DFT results

Ag₈TeSe₃ (space group P1) by r2SCAN -> mean Se–neighbor distance (6 nearest neighbors) 2.741 Å